Computed values

MgScV2N (P4/mmm); r²SCAN+SOC; ΔEf -0.53 eV/atom
BSi2Bi (I-42d); HSE06 (remark: doubtful: it includes the strain energy of another functional's geometry); ΔEf 0.30 eV/atom